DFT results

Calculations on SiSn (R3m) with DFT-PBE (remark: doubtful: the gap is so narrow that the bands may be inverted) yield a hole eff. mass (directional harmonic avg.) of 0.066 m_0.

With WC, we obtain for cotunnite-type calcium hydride (Pnma) a hole eff. mass (directional harmonic avg.) of 1.794 m_0.

Calculations on BST50 (I4mm) (+4.5% shear, axes [001] and [100]) with DFT-PBE (remark: doubtful) yield a hole eff. mass (directional harmonic avg.) of 1.298 m_0.

Calculations on SiO2 (P6222) (-0.5% uniaxial strain along [0001]) with DFT-PBE (remark: doubtful) yield a hole eff. mass (directional harmonic avg.) of 2.936 m_0.

Calculations on ZrSiC<sub>2</sub> (R3m) (P = 7.5 GPa) with LAK yield a hole eff. mass (directional harmonic avg.) of 0.778 m_0.

With vdW-DF, we obtain for In<sub>3</sub>GaTe<sub>4</sub> (I422) a hole eff. mass (directional harmonic avg.) of 0.529 m_0.

Calculations on PbSnNF (Amm2) with DFT (LDA) yield a hole eff. mass (directional harmonic avg.) of 0.678 m_0.

With DFT-PBE, we obtain for InGa2AlO6 (R3) (-1.2% biaxial strain in the (0001) plane) (remark: doubtful) a hole eff. mass (directional harmonic avg.) of 1.631 m_0.

Calculations on PbSnF<sub>2</sub>Br<sub>2</sub> (P4mm) with DFT-PBEsol yield a hole eff. mass (directional harmonic avg.) of 1.379 m_0.

Calculations on Hf2ZrSiO8 (Pmm2) with DFT-PBE yield a hole eff. mass (directional harmonic avg.) of 1.461 m_0.

With DFT-PBEsol, we obtain for scandium aluminate (I4/mcm) (P = 4 GPa) (remark: doubtful) a hole eff. mass (directional harmonic avg.) of 1.090 m_0.

Calculations on Ca<sub>2</sub>ZrHfO<sub>6</sub> (P4mm) with WC (remark: doubtful) yield a hole eff. mass (directional harmonic avg.) of 1.635 m_0.

Calculations on Hf<sub>2</sub>GeSiO<sub>8</sub> (Pmmm) with DFT-PBE yield a hole eff. mass (directional harmonic avg.) of 2.157 m_0.

Calculations on CsFeS2 (Immm) with r²SCAN+rVV10 yield a hole eff. mass (directional harmonic avg.) of 1.317 m_0 and a maximum spin magnetic moment on a single atom of 3.266 μB.

Calculations on Na<sub>2</sub>Mg<sub>2</sub>CS (P4mm) (-0.75% equibiaxial strain in (001)) with DFT (r2SCAN) (remark: doubtful) yield a hole eff. mass (directional harmonic avg.) of 1.135 m_0.

When unstrained ZnSe (zincblende, F-43m) is measured, the hole mass is 0.6 m_e. Calculations on 6H-zinc selenide (P6<sub>3</sub>mc) ([1-100] axis strained uniaxially by +3%) with RPBE yield a hole eff. mass (directional harmonic avg.) of 0.278 m_0.